YNiTiS₅ in P-1 by r²SCAN+rVV10 => net magnetization 0.00 μ_B/atom
Fe₂O(PO₄) in C2/c by r²SCAN+U => mass density 4.11 g/cm^3, energy above the convex hull of competing phases 2 meV per atom; vs measured: Fe2O(PO4) (Pnma): density = 4.18 g/cm³ (single crystal, direct density measurement)
post-spinel manganese(II,III) oxide by r²SCAN+U => incompressibility 159 GPa; vs measured: bulk modulus = 166.6 GPa (high-pressure marokite type, powder, isothermal, zero-pressure value from 10-39 GPa data, derivative assumed 4, static compression)
B₄₆C₁₃ in P1 by DFT (r2SCAN) => shear modulus G 227 GPa, Young's modulus 524 GPa
(20-1) germanium dioxide surface in C2/m by DFT (r2SCAN) => ionization energy 8.88 eV
LuFeGe2 in Cmcm by DFT-PBEsol => net magnetization 0.00 μ_B/atom
CoWN₂ in P6₃/mmc by the learned potential PET-OMATPES, at its own relaxed structure and not DFT's => volume V after geometry optimisation with a machine-learned force field 11.27 Å³/atom, E_f (MLIP energies, MLIP-relaxed geometries) -0.166 eV/atom, ML-potential decomposition energy (negative if stable, all structures relaxed with the same potential) 147 meV per atom
1T-niobium ditelluride, spin-restricted by r²SCAN+rVV10 => enthalpy of formation -0.51 eV/atom